PBEsol+D3(BJ) run on BaCs2I4 (C2/m), neutral V_Cs, simulation box of 28 atoms (remark: doubtful) finished: net spin magnetisation per cell = 0.472 μB, largest single-site spin moment (m_max) = 0.123 μB